Calculated properties

[HSE06] Heusler Co₂MnGa, +1.5% uniaxial deformation along [111] (remark: doubtful): atomic volume = 13.7 Å^3/atom
[PET-OMat-S (machine-learned potential)] LaIrGe in P-6m2, No. 187: formation energy per atom = -0.80 eV atom⁻¹
[PBEsol] Ge3Si in P-4m2, at 2 GPa: lowest optical phonon frequency at Γ (imaginary shown as negative) = 75.67 1/cm
[r2SCAN] MgRh₂Al in P4/mmm, No. 123: phonon contribution to the basal-plane electrical resistivity at 300 K = 2.965 uOhm cm, c-axis resistivity due to electron-phonon scattering at 300 K = 3.223 uOhm cm, electron-phonon coupling parameter = 0.106, electronic mean free path ℓ at 300 K = 39.00 nm
[HSE06] InAl₃N₃As in Pm, No. 6 (remark: without LO-TO splitting): highest-frequency Γ mode without LO–TO splitting = 726 1/cm
[PBEsol] Li₂LaLuTe₄ in P2/m, No. 10: S-wave velocity of the polycrystalline material = 1.798 km s⁻¹, elastic-constant Debye temperature TD = 195.0 K
[PBEsol] KLa₂TaS₄O₂ in P-1, No. 2: Voigt–Reuss–Hill shear modulus = 25.43 GPa, isotropic Young's modulus in the Voigt–Reuss–Hill (VRH) scheme = 65.28 GPa, ν_VRH = 0.284, speed of sound (longitudinal, polycrystalline) = 4.143 km s⁻¹, S-wave velocity of the polycrystalline material = 2.277 km s⁻¹
[PBEsol] In₆N₃PAs₂ in P31m, No. 157, under 6 GPa: theoretical bandgap = 0.00 eV